{"compound": "Ge(110), with one H on each top Ge atom", "system": "etch step (*Ge)(*GeH)2Ge• + C2F6(g) → (*Ge)(*GeH)2GeF + CF3(CF2)(g) (the dangling bond taking F from C2F6), 1.36 nm² cell", "method": "r²SCAN+rVV10", "length of the new Ge-F bond in the product [Å]": 1.78}